[r2SCAN] trigonal Cr₂HgO₈Zn (P3̄m1): electron eff. mass (ab plane) = 3.1 m0, effective mass of electrons along the crystallographic c axis = 9.4 m0
[r2SCAN] monoclinic O₄SmTa (C2/c): effective electron mass at 14° to the c direction = 0.95 m0, electron effective mass m_e* along the b direction = 1.5 m0, m_e* at 14° from the (100) plane normal = 1.7 m0
[r2SCAN+rVV10] Hg2SiS4 (I-42m): electron eff. mass (ab plane) = 0.19 m0, effective mass of electrons along the crystallographic c axis = 0.32 m0
[r2SCAN+U] La3Co2ScO9 (P-3m1): electron eff. mass (ab plane) = 1.1 m0, effective mass of electrons along the crystallographic c axis = 1.0 m0
[r2SCAN] Ca2Sb2O6(O2) (P-1): electron effective mass at 16° from the a axis = 0.54 m0, electron effective mass at 15° from the b axis = 0.74 m0, electron m* at 14° relative to the a–b plane normal = 8.3 m0
[r2SCAN+U] monoclinic MoO₇P₂ (P2₁): electron effective mass along the a axis = 2.7 m0, electron effective mass m_e* along the b direction = 22 m0
[r2SCAN] Cs2PtF5 (P4/mmm): effective mass of electrons along the crystallographic c axis = 0.16 m0
[r2SCAN+rVV10] rhombohedral Ag₂Br₆Tc (R3̄): electron eff. mass (ab plane) = 2.3 m0, effective mass of electrons along the crystallographic c axis = 5.7 m0
[r2SCAN] SrZn(SO4)2 (R-3): electron eff. mass (ab plane) = 0.52 m0, effective mass of electrons along the crystallographic c axis = 0.56 m0
[r2SCAN+rVV10] orthorhombic Br₂ClNaSr (Cmcm): electron effective mass along the a axis = 0.34 m0, effective mass of electrons along the crystallographic c axis = 0.43 m0, electron effective mass m_e* along the b direction = 0.47 m0
[r2SCAN+rVV10] monoclinic C₁₁H₈O₃ (C2/c): effective mass of electrons at an angle of 19° to [101̄] = 1.2 m0, electron effective mass m_e* along the b direction = 1.9 m0, effective mass of electrons at an angle of 17° to [101] = 11 m0
[r2SCAN] monoclinic BiO₄P (P2₁/m): electron m* at 6° relative to the a–b plane normal = 0.44 m0, electron effective mass at 6° from the a axis = 0.63 m0, electron effective mass m_e* along the b direction = 1.5 m0
[r2SCAN+rVV10] monoclinic Br₆Cu₂PdRb₂ (C2/m): electron effective mass m_e* along the b direction = 1.0 m0, effective mass of electrons along the crystallographic c axis = 3.2 m0
[r2SCAN+rVV10] C5H11Cl2NO2PtS (P1): electron m* at 5° relative to the a–b plane normal = 5.2 m0, electron effective mass at 5° from the b axis = 24 m0
[r2SCAN] K2Al2Sb2O7 (P-3m1): electron eff. mass (ab plane) = 0.60 m0, effective mass of electrons along the crystallographic c axis = 1.1 m0
[r2SCAN] orthorhombic BiO₈Pb₂Sb (Cmmm): electron effective mass m_e* along the b direction = 0.35 m0, electron effective mass along the a axis = 1.0 m0, effective mass of electrons along the crystallographic c axis = 1.2 m0
[r2SCAN] KNO₃ phase IV: electron effective mass m_e* along the b direction = 2.8 m0, electron effective mass along the a axis = 14 m0, effective mass of electrons along the crystallographic c axis = 15 m0
[r2SCAN+rVV10] wurtz-stannite AgCd₂GaSe₄ (Pmn2₁): effective mass of electrons along the crystallographic c axis = 0.10 m0, electron effective mass m_e* along the b direction = 0.11 m0, electron effective mass along the a axis = 0.11 m0
[r2SCAN+rVV10] tetragonal Bi₂CaCs₂Eu (P4̄m2): electron eff. mass (ab plane) = 0.24 m0, effective mass of electrons along the crystallographic c axis = 0.30 m0
[r2SCAN+U+rVV10] NiFeCl6 (C2/m): effective mass of electrons at an angle of 3° to [101] = 2.1 m0, effective mass of electrons at an angle of 4° to [101̄] = 14 m0, electron effective mass m_e* along the b direction = 20 m0
[r2SCAN+U] Li2NiNpO6 (P1): effective electron mass at 5° to the c direction = 1.8 m0, electron effective mass at 4° from the a axis = 7.6 m0, electron effective mass at 3° from the normal to the ac plane = 14 m0
[r2SCAN+rVV10] Cs2Pu2ZrS6 (C2/m): electron effective mass m_e* along the b direction = 16 m0, electron effective mass along the a axis = 33 m0
[r2SCAN] rhombohedral LaOPZn (R3̄m): electron eff. mass (ab plane) = 0.23 m0, effective mass of electrons along the crystallographic c axis = 3.5 m0
[r2SCAN+rVV10] C14H8ClCrHgNO3 (P21): electron effective mass along the a axis = 1.3 m0, electron effective mass m_e* along the b direction = 18 m0